Computed values

Crystal, Space group, Functional, Remark, Result, observed
CaNiCuSi, P63mc, PET-OMat-S (machine-learned potential), -, polycrystalline shear modulus in the Voigt-Reuss-Hill approximation 39.43 GPa; Young's modulus (Voigt–Reuss–Hill average) 100.9 GPa; second-order elastic constant C11 188.8 GPa; second-order elastic constant C12 68.34 GPa; second-order elastic constant C13 29.00 GPa; second-order elastic constant C33 102.3 GPa, -
Li6OTe2, P-3m1, PET-OMat-S (machine-learned potential), -, polycrystalline shear modulus in the Voigt-Reuss-Hill approximation 15.09 GPa; Young's modulus (Voigt–Reuss–Hill average) 39.12 GPa; second-order elastic constant C11 60.01 GPa; second-order elastic constant C12 26.47 GPa; second-order elastic constant C13 18.47 GPa; second-order elastic constant C33 45.47 GPa, -
AgMnAlTe3, Cm, PET-OMat-S+D3(BJ) (machine-learned potential), not the ground state, polycrystalline shear modulus in the Voigt-Reuss-Hill approximation 12.37 GPa; Young's modulus (Voigt–Reuss–Hill average) 34.12 GPa; polycrystalline Poisson's ratio ν (Hill average) 0.379; longitudinal sound speed in the polycrystalline material 3.468 km s⁻¹; polycrystalline transverse sound velocity 1.532 km s⁻¹; elastic-constant Debye temperature T_D 165.6 K, -
Ba2InAsO6, Fm-3m, SevenNet-0 (machine-learned potential), -, polycrystalline shear modulus in the Voigt-Reuss-Hill approximation 74.23 GPa; Young's modulus (Voigt–Reuss–Hill average) 186.9 GPa; second-order elastic constant C11 211.0 GPa; second-order elastic constant C12 88.66 GPa; second-order elastic constant C44 84.49 GPa; polycrystalline Poisson's ratio ν (Hill average) 0.259, -
YFe2SiP, I4mm, MACE-MPA-0 (machine-learned potential), -, polycrystalline shear modulus in the Voigt-Reuss-Hill approximation 85.03 GPa; Young's modulus (Voigt–Reuss–Hill average) 211.1 GPa; second-order elastic constant C11 251.1 GPa; second-order elastic constant C12 76.35 GPa; second-order elastic constant C13 94.30 GPa; second-order elastic constant C33 196.8 GPa, -
Nb4Ta3Mo2, P-3m1, MACE-MPA-0 (machine-learned potential), -, polycrystalline shear modulus in the Voigt-Reuss-Hill approximation 36.98 GPa; Young's modulus (Voigt–Reuss–Hill average) 104.6 GPa; second-order elastic constant C11 257.9 GPa; second-order elastic constant C12 171.3 GPa; second-order elastic constant C13 184.8 GPa; second-order elastic constant C33 247.1 GPa, -
MgInP, P3m1, PET-OMat-S (machine-learned potential), -, polycrystalline shear modulus in the Voigt-Reuss-Hill approximation 15.57 GPa; Young's modulus (Voigt–Reuss–Hill average) 41.06 GPa; second-order elastic constant C11 73.75 GPa; second-order elastic constant C12 27.46 GPa; second-order elastic constant C13 19.37 GPa; second-order elastic constant C33 61.67 GPa, -
LiSrAs, P-6m2, DFT-LDA, -, polycrystalline shear modulus in the Voigt-Reuss-Hill approximation 31.13 GPa; Young's modulus (Voigt–Reuss–Hill average) 75.93 GPa; second-order elastic constant C11 103.0 GPa; second-order elastic constant C12 26.70 GPa; second-order elastic constant C13 12.71 GPa, -
Hg4ZnS5, I-4m2, Stillinger-Weber (force field), -, polycrystalline shear modulus in the Voigt-Reuss-Hill approximation 21.80 GPa; Young's modulus (Voigt–Reuss–Hill average) 59.40 GPa; second-order elastic constant C11 112.2 GPa; second-order elastic constant C12 47.99 GPa; second-order elastic constant C13 58.36 GPa; second-order elastic constant C33 94.93 GPa, -
MnW5Si2, P-4m2, MACE-MPA-0 (machine-learned potential), -, polycrystalline shear modulus in the Voigt-Reuss-Hill approximation 120.8 GPa; Young's modulus (Voigt–Reuss–Hill average) 314.2 GPa; maximum phonon frequency at Γ (simulation cell) 340.5 cm⁻¹; mixing enthalpy with respect to Pm-3n Mn3Si and Pm-3n W3Si 57.57 meV per atom; polycrystalline Poisson's ratio ν (Hill average) 0.300; longitudinal sound speed in the polycrystalline material 5.355 km s⁻¹, -
ordered Sn0.25Si0.75O2, P2/m, DFT (PBEsol), -, polycrystalline shear modulus in the Voigt-Reuss-Hill approximation 161.0 GPa; Young's modulus (Voigt–Reuss–Hill average) 401.4 GPa; polycrystalline Poisson's ratio ν (Hill average) 0.247; longitudinal sound speed in the polycrystalline material 9.632 km s⁻¹; polycrystalline transverse sound velocity 5.586 km s⁻¹, -
TaW4, I4/mmm, EAM (force field), -, polycrystalline shear modulus in the Voigt-Reuss-Hill approximation 135.3 GPa; Young's modulus (Voigt–Reuss–Hill average) 349.7 GPa; second-order elastic constant C11 446.6 GPa; second-order elastic constant C12 197.9 GPa; second-order elastic constant C13 199.4 GPa; second-order elastic constant C33 444.8 GPa, "Ta0.2W0.8 (alloy, Im-3m): Young's modulus = 321 GPa (polycrystal, powder metallurgy, read from smoothed curve)"